Simulation summary

compound; symmetry; system; method; result
monoclinic Mn3Co2Ni7 intermetallic; P2/m; +0.8% biaxial strain parallel to (001); DFT-PBEsol; "lattice constant a 4.992 Å; b-axis lattice constant 3.494 Å; lattice constant c 7.752 Å; ρ 8.931 g/cm3; average nearest-neighbour interatomic distance 2.455 Å; smallest first-neighbour distance of manganese 2.449 Å"
rhombohedral ReCl6 (rhenium chloride); R-3; under 4 GPa; r2SCAN+rVV10; "lattice constant a 5.674 Å; lattice constant c 15.61 Å; ρ 4.568 g/cm3; average nearest-neighbour interatomic distance 2.270 Å; smallest first-neighbour distance of rhenium 2.270 Å; longest Re–X distance (X = first-shell neighbor) 2.270 Å"
monoclinic InAl2P3 (indium aluminum phosphide); Cm; -; DFT-PBEsol; "lattice constant a 14.69 Å; b-axis lattice constant 3.951 Å; lattice constant c 9.433 Å; ρ 3.299 g/cm3; average nearest-neighbour interatomic distance 2.392 Å; β (conventional cell) 105.7 degrees"
NbWMo2; Fm-3m; -; DFT-PBEsol; "lattice constant a 6.332 Å; ρ 12.26 g/cm3; average nearest-neighbour interatomic distance 2.742 Å"
orthorhombic Mo3ReS8 (molybdenum rhenium sulfide); Pmm2; -; PBE+D3(BJ); "lattice constant a 3.134 Å; b-axis lattice constant 12.06 Å; lattice constant c 5.452 Å; ρ 5.886 g/cm3; average nearest-neighbour interatomic distance 2.392 Å; smallest first-neighbour distance of sulfur 2.369 Å"
trigonal BiSbTe2; P3m1; -; PBE+D3(BJ); "lattice constant a 4.358 Å; lattice constant c 23.63 Å; ρ 7.510 g/cm3; average nearest-neighbour interatomic distance 3.059 Å"
trigonal Co2NiAg intermetallic; P3m1; -0.5% strain applied along the [0001] axis; DFT-PBEsol; "lattice constant a 2.578 Å; lattice constant c 16.75 Å; ρ 9.796 g/cm3; average nearest-neighbour interatomic distance 2.465 Å; smallest first-neighbour distance of silver 2.578 Å; longest Ag–X distance (X = first-shell neighbor) 2.734 Å"
tetragonal Si3C; P-4m2; -; DFT-PBE; "lattice constant a 3.439 Å; lattice constant c 5.028 Å; ρ 2.688 g/cm3; average nearest-neighbour interatomic distance 2.068 Å"